Calculated properties

D019 MoCo$_3$ by r2SCAN → total magnetic moment per atom 0.5 Bohr magnetons per atom